Calculated properties

According to DFT (r2SCAN), Ge4Ni (I4/mmm, #139) has a mean atomic volume of 17.1 Å³/atom. According to DFT (r2SCAN), Cu3RuO5 (P-1) has a mean atomic volume of 10.8 Å³/atom. At the DFT (r2SCAN) level, La2O4Si (P-1, #2) shows a mean atomic volume of 16.4 Å³/atom. At the r²SCAN+rVV10 level, CdF2Na2O (I4/mmm, #139) shows a mean atomic volume of 12.3 Å³/atom.